* F$_{6}$RbSnTl [P3m1]: PBEsol cell volume per atom 16.7 A^3/atom